With DFT-PBEsol, we obtain for CaCuMg (space group P4/nmm, #129) a bulk modulus of 42 GPa.
Calculations on substitutional Fe on the Cu site in B2CuO5Ra (space group C2, #5) (1 in every 6 substituted) with DFT-HSE06 (remark: doubtful) yield a computed widest gap near the Fermi level of 1.915 eV.
Calculations on C4Mo2NbTi (space group C2/m, #12) with PET-OMAD-S (machine-learned potential) yield a bulk modulus of 293 GPa.
Calculations on a freestanding sheet of Te3V2 with DFT-HSE06 yield a work function of 4.74 eV.